HfO2 (space group P42/nmc), (100) surface, 7.1 Å film by GGA-PBEsol => CBM depth below vacuum 2.17 eV [measured: HfO2 (phase not stated): electron affinity 2.7 eV]
VReSe<sub>4</sub>, sheet by LDA => CBM depth below vacuum 4.31 eV